| crystal | case | theory | remark | energetically favored charge state with E_F at the top of the valence band of monolayer MoS2 [e] | stable charge state with the Fermi level at the conduction band minimum of monolayer MoS2 [e] |
|---|---|---|---|---|---|
| undercoordinated O with one Si neighbor near the interface of amorphous SiO2 on monolayer MoS2 | within non-crystalline SiO2, 0.8 Å from interface no. 2 | HSE06+D3(BJ) | one site in one model; shallow levels aren't counted; includes a wider rearrangement of the stack | 1 | -1 |